BVS4 (I-4, #82), (100) slab, film 5.1 angstroms in thickness by PBEsol -> electron affinity χ 5.45 eV